Calculated properties

* amorphous HfO2 sandwiched between TiN(001) electrodes with 5.2 additional O atoms/nm², Ti atom (bonded to 5 N at 1.94 to 2.12 Å; 4.1 Å from the defect's centre; 0.3 Å into the electrode from the electrode's outer plane) at H on O's site (2.6 Å into the amorphous HfO2 from the electrode's outer plane) in a stack: r2SCAN ΔSCF (remark: atoms' shifts narrowly missed their lab check; one small model of the interface; the stack has a lower, rebuilt form; atoms move off their sites) Ti 2p core-level shift relative to the same atom in the defect-free structure -0.58 eV
* Ag(001)/P4mm-KNbO3(001)/Ag(001) junction in short circuit, 17 cation planes thick, ending in KO, fcc Ag strained to fit the film, abrupt single-domain model: PBEsol on r2SCAN+rVV10 geometries (remark: the same calculation in HSE06 missed its lab check; sensitive to the k-mesh; carriers spilled into the film in r2SCAN+rVV10, so barriers and fields reflect a pinned band edge, not the interface) conduction-band offset from the electrode Fermi level (P away from the interface) 1.59 eV, φ_Bn at the interface where P points from the film into the electrode 0.96 eV, p-type Schottky barrier with polarisation pointing away from the interface -0.05 eV, hole injection barrier at the electrode to which the polarization points 0.58 eV
* hexagonal Mg2Ga intermetallic in P-62c, after r2SCAN structural relaxation: r2SCAN + Boltzmann transport with a constant mean free path (remark: this method missed its lab check; the bands' parts of the mean Hall coefficient nearly cancel, so unequal scattering could change even its sign) single-band carrier concentration at 295 K from the absolute value of the mean R_H 6.25 ×10²² cm⁻³, Hall mobility per nm of mean free path at 295 K 0.487 cm²/Vs
* monoclinic indium gallium zinc oxide in P2/m, fluorine–hydrogen complex (F_i–H_i), Ga and Zn ordered in rows, charge +1, spin 1/2, about C1 symmetry, nucleus: Ga with 4 O at 1.81 to 1.86 Å, 2.6 Å from the atom with the most spin: HSE (remark: a lower, rearranged state exists; the isotropic part lacks core polarization) A_iso(⁶⁹Ga) -48.4 MHz, ⁶⁹Ga anisotropic hyperfine parameter b (A∥ = a + 2b) -0.84 MHz
* Si2N2O in Cmc21, Fe on Si's site, charge -2, spin 2, about C1 symmetry, nucleus: Si with 1 O at 1.65 Å and 3 N at 1.65 to 1.75 Å, 3.06 Å from the atom with the most spin: PBEsol on HSE06 geometries (remark: the isotropic part lacks core polarization) Si-29 contact hyperfine constant -3.29 MHz, ²⁹Si anisotropic HFCC A_aniso (A∥ = A_iso + 2A_aniso) -0.52 MHz
* tetragonal ditantalum silicide in I4/mcm, substitutional chlorine impurity at the silicon site (Cl_Si): r²SCAN defect relaxation volume (192-site supercell) -0.3 Å³, nearest defect atom–Ta distance 2.62 Å, Bader net charge of the chlorine atom forming the defect -1.21 e
* gaseous SnH(OH)3, name: hydridotrihydroxotin: binary-encounter-Bethe (BEB) theory on Hartree-Fock orbitals with an ωB97M-V threshold (remark: not checked against measurements) electron-impact total ionization cross section (TICS) at 12 eV 0.0488 Å², electron-impact total ionization cross section (TICS) at 15 eV 0.513 Å², electron-impact total ionization cross section (TICS) at 20 eV 2.19 Å², electron-impact total ionization cross section (TICS) at 30 eV 5.05 Å², electron-impact total ionization cross section (TICS) at 50 eV 7.67 Å², electron-impact total ionization cross section (TICS) at 70 eV 8.52 Å²
* monoclinic hafnium dioxide in P21/c, tin–vacancy complex (Sn_Hf–V_O), global-minimum configuration found for each charge state: HSE (remark: not checked against measurements) acceptor level (0/−) above E_v 4.66 eV, dε(0/-1)/dP, referenced to the VBM 33 meV/GPa, ∂(E_CBM − ε(0/-1))/∂P -32 meV/GPa